First-principles data

[HSE06 ΔSCF on r2SCAN+rVV10 geometries] am-SiO2 with a surface concentration of 4.1 Si-CH3 moieties per nm², O atom (in C5H8O2; bonded to H and C) of reacted acetylacetone (enol) (turned into C6H11O2 (with CH3 from the slab, on Si)), coverage = 0.69/nm2 (remark: not checked against measurements; one small patch, and a learned potential made the glass; other products may be lower): core-level O 1s binding-energy shift (relative to O bonded to H and C in gaseous Hacac) = -1.13 eV
[r2SCAN ΔSCF] a-InGaZnO4 (cooling rate 270 K/ps), O atom (neighbours Ga at 1.86 Å (which has 4 O), Ga at 1.99 Å (5 O), Zn at 2.04 Å (4 O), Zn at 2.47 Å (4 O); 2.45 Å from the defect) at an O vacancy holding one H (charge +1; as H on metal; the missing O was bonded to 1 Ga and 3 Zn; nearest metals Ga at 1.8 Å, Zn at 2.1 Å, Zn at 2.3 Å, Zn at 2.8 Å and Zn at 2.9 Å) (remark: not checked against measurements; a learned potential made the glass; without the cell's charged background, about 0.2 eV higher per unit of positive charge): O 1s XPS binding energy shift vs. the mean over O atoms in the defect-free film = 0.41 eV
[HSE06 ΔSCF on r2SCAN geometries] monoclinic HfO2 (P21/c), Al on Hf's site next to a vacancy of O, charge +1, on the O site with 3 Hf at 2.04 to 2.14 Å, atom: O with 1 Al at 1.91 Å and 2 Hf at 2.04 to 2.07 Å, 1.9 Å from the defect (remark: such values missed their lab check): ΔE_B(O 1s) relative to the same site in the perfect lattice = 0.34 eV, O 1s core-level binding energy shift relative to the average over O sites in the perfect crystal = 0.08 eV